{"formula": "InGaZnO4 in the amorphous state", "case": "Ga atom (bonded to 4 O; 3.21 Å from the defect) at interstitial H (charge -1; as H on metal; nearest metals In at 1.8 Å, In at 1.9 Å, Ga at 3.1 Å, Ga at 3.2 Å and Zn at 3.4 Å)", "xc": "LAK on r²SCAN geometries", "remark": "such values missed their lab check; a learned potential made the glass; usually not the lowest form at this charge; includes a lasting rearrangement of the glass", "C_Q(⁷¹Ga) [MHz]": 13.0}
{"formula": "In-Ga-O in the amorphous phase (In:Ga at. ratio 1:2)", "case": "Ga atom (bonded to 5 O; 3.79 Å from the defect) at an O vacancy holding two H (charge 0; as two H on metals; the missing O was bonded to 4 Ga; nearest metals Ga at 1.6 Å, Ga at 2.1 Å, Ga at 2.3 Å, Ga at 2.3 Å and Ga at 3.2 Å)", "xc": "HSE06 on r²SCAN geometries", "remark": "such values missed their lab check; a learned potential made the glass", "C_Q(⁷¹Ga) [MHz]": -15.0}
{"formula": "amorphous Ga2O3", "case": "Ga atom (bonded to 4 O; 3.69 Å from the defect) at interstitial H (charge -1; as H on metal; nearest metals Ga at 1.6 Å, Ga at 2.1 Å, Ga at 2.8 Å, Ga at 2.8 Å and Ga at 3.5 Å)", "xc": "DFT (r2SCAN)", "remark": "such values missed their lab check; a learned potential made the glass; usually not the lowest form at this charge", "C_Q(⁷¹Ga) [MHz]": 15.1, "quadrupolar asymmetry parameter η_Q": 0.60}
{"formula": "amorphous oxide with a metal composition of In:Ga:Zn = 1:3:6", "case": "Ga atom (bonded to 4 O at 1.80 to 1.87 Å) (the 3rd highest in coupling of 4 such), undefected host, quenched structure no. 3", "xc": "r²SCAN with semicore states", "remark": "such values missed their lab check; a learned potential made the glass; the sign means little, as η is near 1", "C_Q(⁷¹Ga) [MHz]": 13.3}
{"formula": "amorphous In-Ga-Zn oxide (In:Ga:Zn = 3:1:2)", "case": "Ga atom (bonded to 4 O; 3.42 Å from the defect) at an O vacancy holding two H (charge +2; as one H on metal and a hydroxyl; the missing O was bonded to 4 In; nearest metals In at 2.0 Å, In at 2.2 Å, In at 2.3 Å, In at 2.5 Å and Ga at 3.5 Å)", "xc": "LAK on r²SCAN geometries", "remark": "such values missed their lab check; a learned potential made the glass; includes a lasting rearrangement of the glass", "C_Q(⁷¹Ga) [MHz]": 26.2}
{"formula": "amorphous oxide with a metal composition of In:Ga:Zn = 1:2:1", "case": "Ga atom (bonded to 4 O; 3.73 Å from the defect) at an O vacancy (charge 0; the missing O was bonded to 1 In, 2 Ga and 1 Zn; nearest metals In at 1.4 Å, Ga at 1.8 Å, Zn at 2.5 Å, Ga at 2.5 Å and Ga at 3.5 Å)", "xc": "DFT (r2SCAN)", "remark": "such values missed their lab check; a learned potential made the glass; the sign means little, as η is near 1", "C_Q(⁷¹Ga) [MHz]": -22.4, "quadrupolar asymmetry parameter η_Q": 0.96}